{"formula": "HgZnSeTe", "sg": "Pmm2", "case": "-1% biaxial strain in the (100) plane", "xc": "PBE", "minimum optical phonon frequency ω_min at the Γ point (imaginary modes negative) [cm-1]": 32.53}